Simulation summary

| compound | symmetry | system | method | S (n$_{e}$ = 10¹⁹ cm⁻³, T = 600 K, τ⁻¹ ∝ DOS) [uV/K] | p-type Seebeck coefficient S (10¹⁹ cm⁻³, 600 K, DOS-proportional scattering) [uV/K] |
|---|---|---|---|---|---|
| AgAlSi$_{2}$As$_{4}$ | I$\bar{4}$ | temperature: 600, bands: hse06, doping: 19 | Boltzmann transport with scattering in proportion to the density of states (r²SCAN's bands fitted to HSE06's, with spin-orbit coupling) | -206 | 323 |